{"compound": "alpha-Gd2Mo3O12", "method": "r2SCAN+U+rVV10", "enthalpy of formation [eV/atom]": -2.6}